DFT results

crystal, symmetry, case, functional, remark, result
C₆H₁₀NO₆⁺ dissolved in water, -, "singlet, protonated at amine N and carboxyl O ×3; ligand, in any protonation state: nitrilotriacetate", B3LYP-D4/C-PCM with no outer waters, -, O-H bond distance (most positive H) 0.978 Å; zero point energy EZP 471.2 kJ/mol
adsorbed SiH₂N(CH₃)₂ on Mo(110), -, -, optB88-vdW//rev-vdW-DF2, the same calculation in rev-vdW-DF2 missed its lab check, ΔEf [CH₄(g)/NH₃(g)/SiH₄(g)/H₂(g) reference] -0.94 eV
"amorphous multicomponent oxide with In, Ga and Zn cations in a mole ratio of 1:3:6", -, "Ga atom (bonded to 6 O at 1.91 to 2.10 Å), quenched structure 3, no defects", HSE06 on r2SCAN geometries, such values missed their lab check; a learned potential made the glass, ⁷¹Ga quadrupole coupling constant (C_Q) 6.9 MHz
ion-pair production in the gas phase (e + SiHClI₂ → SiClI₂⁺ + H⁻ + e), -, -, r2SCAN-D4//ωB97X-D3(BJ), not checked against measurements, thermochemical threshold Eth(0 K) 10.23 eV
Ga-Zn-O in the amorphous phase (Ga:Zn at. ratio 1:5), -, "Zn atom (neighbours O at 1.92, 1.96, 1.99 and 2.10 Å; nearest metal Zn at 2.79 Å; 4.49 Å from the defect) at an O vacancy (charge +1; the missing O was bonded to 1 Ga and 3 Zn; nearest metals Ga at 1.5 Å, Zn at 1.9 Å, Zn at 2.2 Å, Zn at 2.3 Å and Zn at 3.4 Å)", HSE06 on r2SCAN geometries, a learned potential made the glass; this form is never the stable one in HSE06, s-projected atomic spin population (PAW sphere) 0.002 electrons; p-electron spin moment of the atom within its PAW sphere 0.003 electrons; d component of the site-projected spin magnetisation (PAW sphere) 0.002 electrons
β-Si₃N₄, -, "Ptᵢ, net magnetization 1 μB (q = -1), 0 μB (q = -2)", DD-r2SCAN, "one charge is never the lowest (negative U); such barriers missed their lab check, and real ones can be far lower", "classical barrier to electron trapping by the defect in charge state -1, from configuration-coordinate curves 0.45 eV; Marcus barrier for conduction-band electron capture by the -1 charge state 0.47 eV"
TiSi₂, #70, "v_Ti, a < b < c", PBEsol + transition-state theory with r2SCAN vibrations, the same calculation in r2SCAN missed its lab check on diffusion in compounds, "log10(D_defect,c / cm² s⁻¹) at 300 °C -33.9"
gas-phase dissociative electron attachment e⁻ + ZnCpCl → ZnCl⁻ + Cp, -, -, ωB97M-V//ωB97X-D3(BJ), not checked against measurements, thermochemical threshold Eth(0 K) 0.77 eV